Computed values

Within PET-OMat-S (machine-learned potential), beta-V2N in P-31m is found to have a ΔH_f of -1.01 eV/atom. Measurements on it find a formation enthalpy of -264.5 kJ/mol (298 K).
Within RPA@PBEsol, tetragonal Co-Rh-Ni compound CoRh₂Ni in No. 119 (remark: doubtful: it includes the strain energy of another functional's geometry) is found to have a ΔH_f of 0.05 eV/atom.
tetragonal CoZn₃Te₄ (cobalt zinc telluride) in No. 111 was studied in LDA (remark: doubtful: it includes the strain energy of another functional's geometry), where its ΔH_f equals -0.20 eV/atom.
Within r²SCAN, MgCd5Se4Te2 in P3m1 is found to have a ΔH_f of -0.78 eV/atom.
triclinic Nb₂N₂SO in No. 2 was studied in PBEsol, where its ΔH_f equals -1.35 eV/atom.
Within r2SCAN+SOC, orthorhombic Hf₃MoSi₂ (hafnium molybdenum silicide) in No. 65 (remark: doubtful: it includes the strain energy of another functional's geometry) is found to have a ΔH_f of -0.48 eV/atom.
tetragonal HfWNbC₃ (hafnium tungsten niobium carbide) in No. 107 was studied in r2SCAN+D3(BJ)+SOC, where its ΔH_f equals -0.54 eV/atom.
monoclinic Rb₂SrCd₂S₄ (rubidium strontium cadmium sulfide) in No. 12 was studied in r2SCAN+D3(BJ), where its ΔH_f equals -1.45 eV/atom.
Within r2SCAN+rVV10, trigonal Cr₆O (chromium oxide) in No. 162 is found to have a ΔH_f of 0.11 eV/atom.
PtH2Br2 in Cmmm was studied in LDA, where its ΔH_f equals -0.20 eV/atom.
Within r²SCAN, tetragonal AgZnAsS₄ in No. 82 is found to have a ΔH_f of -0.35 eV/atom.
Within r²SCAN, tetragonal Tl₂PtBr₄Cl₂ in No. 139 is found to have a ΔH_f of -0.89 eV/atom.
Within PET-MAD-S 1.6 (machine-learned potential), monoclinic copper diphosphide (CuP₂) in No. 14 is found to have a ΔH_f of -0.16 eV/atom. Experiment gives it a formation enthalpy of -29 kcal/mol (298 K).
Within PBEsol, trigonal Zn₈Se₃Te₅ in No. 156 is found to have a ΔH_f of -0.47 eV/atom.
trigonal Mg₂HgZnTe₄ (magnesium mercury zinc telluride) in No. 156 was studied in PET-OMat-S (machine-learned potential), where its ΔH_f equals -0.58 eV/atom.
Within OFR2, TaSi in P213 (remark: doubtful: it includes the strain energy of another functional's geometry) is found to have a ΔH_f of -0.43 eV/atom.
Zr3N in P6322 was studied in r²SCAN, where its ΔH_f equals -1.05 eV/atom.
Within AM05, orthorhombic BaAg₂HfS₄ (barium silver hafnium sulfide) in No. 23 is found to have a ΔH_f of -1.08 eV/atom.
monoclinic SrThBr₆ (strontium thorium bromide) in No. 12 was studied in r2SCAN+rVV10 (remark: doubtful: it includes the strain energy of another functional's geometry), where its ΔH_f equals -2.31 eV/atom.
Within PBEsol, SrBeAsH in P3m1 is found to have a ΔH_f of -0.77 eV/atom.
Within MS1, hexagonal Mo-Ru-Al compound Mo₂RuAl₃ in No. 194 (remark: doubtful: it includes the strain energy of another functional's geometry) is found to have a ΔH_f of -0.31 eV/atom.
Within PBEsol, orthorhombic ScAl₃AsS₃ in No. 71 is found to have a ΔH_f of -0.81 eV/atom.
trigonal BaRuNiO₆ (barium ruthenium nickel oxide) in No. 149 was studied in HSE06, where its ΔH_f equals -1.23 eV/atom.
Within r²SCAN, Ag2Se3Mo3O16 in C2 is found to have a ΔH_f of -1.34 eV/atom.